{"compound": "Sr2GeNAs", "space_group": "P21/m", "method": "PET-MAD-S 1.6 (machine-learned potential)", "E_f [eV atom⁻¹]": -0.9}
{"compound": "Ca5Pd4Au", "space_group": "P4/mmm, tetragonal", "method": "HSE06", "remark": "doubtful: it includes the strain energy of another functional's geometry", "E_f [eV atom⁻¹]": -0.7}
{"compound": "FeCo2Ni2", "space_group": "R3m", "method": "MACE-MPA-0 (machine-learned potential)", "E_f [eV atom⁻¹]": 0.0}
{"compound": "Pt3Sn4", "space_group": "R-3m, rhombohedral", "method": "SCAN", "remark": "doubtful: it includes the strain energy of another functional's geometry", "E_f [eV atom⁻¹]": -0.6}
{"compound": "Rh2CoSn", "space_group": "I4/mmm, tetragonal", "method": "PBEsol", "E_f [eV atom⁻¹]": -0.2}
{"compound": "Sc2Hf2N3", "space_group": "C2/m, monoclinic", "method": "r²SCAN", "E_f [eV atom⁻¹]": -1.8}
{"compound": "Pt5Ag3", "space_group": "Cmmm, orthorhombic", "method": "MACE-MPA-0 (machine-learned potential)", "E_f [eV atom⁻¹]": 0.0}
{"compound": "Sn2SiSe4", "space_group": "Cm", "method": "PET-OMAD-S (machine-learned potential)", "E_f [eV atom⁻¹]": -0.4}
{"compound": "Li2CuAgO4", "space_group": "Pmm2, orthorhombic", "method": "SevenNet-l3i5 (machine-learned potential)", "E_f [eV atom⁻¹]": -0.8}
{"compound": "ScPdCuSn", "space_group": "F-43m, cubic", "method": "PET-MAD-S 1.6 (machine-learned potential)", "E_f [eV atom⁻¹]": -0.6}
{"compound": "MgCd2HgSe4", "space_group": "I-42m, tetragonal", "method": "PET-OMat-S (machine-learned potential)", "E_f [eV atom⁻¹]": -0.7}
{"compound": "ScPd4Au", "space_group": "Cmmm, orthorhombic", "method": "PBEsol", "E_f [eV atom⁻¹]": -0.6}
{"compound": "Mn3Si4", "space_group": "I4/mmm, tetragonal", "method": "HSE06", "remark": "doubtful: it includes the strain energy of another functional's geometry", "E_f [eV atom⁻¹]": 0.3}
{"compound": "TiNbCAs", "space_group": "P-6m2, hexagonal", "method": "rMS-RPBEl", "remark": "doubtful: it includes the strain energy of another functional's geometry", "E_f [eV atom⁻¹]": -0.9}
{"compound": "Sn2SiGeS4Se4", "space_group": "P-1, triclinic", "method": "r2SCAN+D3(BJ)", "E_f [eV atom⁻¹]": -0.4}
{"compound": "Ba2Au6SiGe", "space_group": "P4mm", "method": "r2SCAN+D3(BJ)", "remark": "doubtful: it includes the strain energy of another functional's geometry", "E_f [eV atom⁻¹]": -0.6}
{"compound": "Rh2NiIn3", "space_group": "P-3m1, trigonal", "method": "HSE06", "remark": "doubtful: it includes the strain energy of another functional's geometry", "E_f [eV atom⁻¹]": -0.5}
{"compound": "Cr4Ni", "space_group": "Fmmm", "method": "PBEsol", "E_f [eV atom⁻¹]": 0.0}
{"compound": "ScAsTe", "space_group": "Pnma, orthorhombic", "method": "MACE-MPA-0 (machine-learned potential)", "E_f [eV atom⁻¹]": -1.0}
{"compound": "InGa2TeSe2", "space_group": "Cm", "method": "HSE06+D3(BJ)", "remark": "doubtful: it includes the strain energy of another functional's geometry", "E_f [eV atom⁻¹]": -0.5}
{"compound": "V2Ti2O7", "space_group": "P-1", "method": "SCAN+rVV10", "remark": "doubtful: it includes the strain energy of another functional's geometry", "E_f [eV atom⁻¹]": -3.1}
{"compound": "PtZn4Co4", "space_group": "Cm, monoclinic", "method": "PET-OMat-S (machine-learned potential)", "E_f [eV atom⁻¹]": 0.0}
{"compound": "Na3LiTi4Ir4Sn4", "space_group": "P-43m", "method": "LDA", "remark": "doubtful: it includes the strain energy of another functional's geometry", "E_f [eV atom⁻¹]": -0.4}
{"compound": "Mn5FeCo6", "space_group": "Cmmm, orthorhombic", "method": "PET-OMat-S (machine-learned potential)", "E_f [eV atom⁻¹]": -0.1}
{"compound": "CdHg2S3", "space_group": "Cmc21", "method": "PBEsol", "E_f [eV atom⁻¹]": -0.3}
{"compound": "Zr3Se4Te2", "space_group": "C2/m, monoclinic", "method": "r2SCAN+D3(BJ)", "E_f [eV atom⁻¹]": -1.4}
{"compound": "Cu4Si2Se5S", "space_group": "Cm, monoclinic", "method": "PBEsol", "E_f [eV atom⁻¹]": -0.3}
{"compound": "Ta2Sn3S7Se3", "space_group": "Cm", "method": "r2SCAN+D3(BJ)", "E_f [eV atom⁻¹]": -0.7}
{"compound": "Fe4Pt4Pd2Mn5Ni", "space_group": "P2/m, monoclinic", "method": "PBEsol", "remark": "not the ground state", "E_f [eV atom⁻¹]": 0.0}
{"compound": "SnGe5", "space_group": "P2_1/m, monoclinic", "method": "HSE06", "remark": "doubtful: it includes the strain energy of another functional's geometry", "E_f [eV atom⁻¹]": 0.0}
{"compound": "Rh6CoPt2", "space_group": "C2/m, monoclinic", "method": "r²SCAN", "E_f [eV atom⁻¹]": 0.0}
{"compound": "C40 TaGe2", "method": "PET-OMat-S (machine-learned potential)", "E_f [eV atom⁻¹]": -0.2}